Computed values

B19 VPt [Pmma] by v2-sregTM -> DOS within ~0.2 eV of E<sub>F</sub> 1.004 states/eV per atom, average electron speed at the Fermi level 3.160 10⁵ m/s